Simulation summary

Cu1 In1 Pd2 (P4/mmm, tetragonal) / PBEsol+DMFT / long-time d-shell moment in the paramagnet (maximum over sites): 0.008 μB / highest instantaneous on-site magnetic moment of the d electrons: 0.652 μB
Co1 Fe4 Mn2 (C2, monoclinic) / PBEsol+DMFT / long-time d-shell moment in the paramagnet (maximum over sites): 3.016 μB / highest instantaneous on-site magnetic moment of the d electrons: 3.341 μB
vanadium(III) sulfide (R-3c, rhombohedral) / PBEsol+DMFT / long-time d-shell moment in the paramagnet (maximum over sites): 0.807 μB / highest instantaneous on-site magnetic moment of the d electrons: 2.007 μB / quasiparticle mass enhancement: 2.030
Nb3 S6 V1 (P6_322, hexagonal), Cr_{V} defect, 1/4 substitution / PBEsol+DMFT / long-time d-shell moment in the paramagnet (maximum over sites): 2.942 μB / highest instantaneous on-site magnetic moment of the d electrons: 3.220 μB
Ir6 Mn1 Ti5 (P2/m, monoclinic) / PBEsol+DMFT (remark: not the ground state) / long-time d-shell moment in the paramagnet (maximum over sites): 3.423 μB / highest instantaneous on-site magnetic moment of the d electrons: 3.616 μB
Ir1 Mn3 Nb2 (P6_3/mmc, hexagonal), neutral Mn_{Nb} defect, simulation box of 36 atoms / PBEsol+DMFT / long-time d-shell moment in the paramagnet (maximum over sites): 3.115 μB / highest instantaneous on-site magnetic moment of the d electrons: 3.408 μB
Fe3 Ni3 Pd2 Pt2 (P4mm, tetragonal) / PBEsol+DMFT / long-time d-shell moment in the paramagnet (maximum over sites): 2.752 μB / highest instantaneous on-site magnetic moment of the d electrons: 2.915 μB
TiPd2Zn3 (P4mm) / PBEsol+DMFT / long-time d-shell moment in the paramagnet (maximum over sites): 0.517 μB / highest instantaneous on-site magnetic moment of the d electrons: 1.771 μB
N1 Ti1 V2 (P4/nmm, tetragonal) / PBEsol+DMFT / long-time d-shell moment in the paramagnet (maximum over sites): 0.338 μB / highest instantaneous on-site magnetic moment of the d electrons: 1.914 μB / quasiparticle mass enhancement: 1.336
Cr1 Rb1 Se2 (R-3m, rhombohedral), (11-20) face, 5.7 Å thick film / PBEsol+DMFT / long-time d-shell moment in the paramagnet (maximum over sites): 3.379 μB / highest instantaneous on-site magnetic moment of the d electrons: 3.603 μB
PdNi4AlP (P4/mmm) / PBEsol+DMFT / long-time d-shell moment in the paramagnet (maximum over sites): 0.022 μB / highest instantaneous on-site magnetic moment of the d electrons: 0.983 μB
RuCo2Cu (I-4m2), (100) surface, 3.5 Å film / PBEsol+DMFT / long-time d-shell moment in the paramagnet (maximum over sites): 1.498 μB / highest instantaneous on-site magnetic moment of the d electrons: 1.848 μB / quasiparticle mass enhancement: 3.248
TiMnGaC (P-6m2) / PBEsol+DMFT / long-time d-shell moment in the paramagnet (maximum over sites): 1.051 μB / highest instantaneous on-site magnetic moment of the d electrons: 2.195 μB
tungsten monoboride, (100) slab, ~10 Å thick, outermost W replaced by Fe / PBEsol+DMFT / long-time d-shell moment in the paramagnet (maximum over sites): 1.567 μB / highest instantaneous on-site magnetic moment of the d electrons: 2.192 μB
As4 Ca3 Cu2 Ni2 (P-3m1, trigonal) / PBEsol+DMFT / long-time d-shell moment in the paramagnet (maximum over sites): 0.080 μB / highest instantaneous on-site magnetic moment of the d electrons: 1.030 μB
Pd6 Ta1 V1 (P4/mmm, tetragonal) / PBEsol+DMFT / long-time d-shell moment in the paramagnet (maximum over sites): 2.706 μB / highest instantaneous on-site magnetic moment of the d electrons: 2.994 μB